Computed values

Task: estimate the r2SCAN + SOC result for MgZr3Co4 (R-3m).
Answer: magnetic anisotropy field 1.0 T

Task: estimate the r2SCAN + SOC result for Cs2Mn3ScF12 (R-3m).
Answer: magnetic anisotropy field 1.0 T

Q: What does r2SCAN + SOC give for CrAu8Ga2 (C2/m)?
A: The magnetic anisotropy field is 1.6 T.

Q: What does r2SCAN + SOC give for Fe3Rh3Pt2 (Pmmm)?
A: The magnetic anisotropy field is 17 T.

Q: What does r2SCAN + SOC give for VFeCoRu (Pmmm)?
A: The magnetic anisotropy field is 1.6 T.